Q: What does r2SCAN with a full core hole give for an O atom (neighbours In at 2.12 Å (which has 5 O), In at 2.19 Å (5 O), In at 2.38 Å (5 O)) in amorphous InGaZnO4 of low density (4.75 g/cm³) (defect-free, quenched sample 3, 1 eV broadening, energy scale calibrated to ZnO's measured peak) (remark: not checked against measurements; a learned potential made the glass)?
A: The absolute height of the 1st of 2 peaks in the oxygen K-edge absorption spectrum is 1.15 Mb and the σ_abs at O K-edge peak 2 of 2 is 0.64 Mb.